Simulation summary

We ran MACE-MPA-0 (machine-learned potential) on CsKLi2Te2 (P4mm) and found that its B0 is 15 GPa.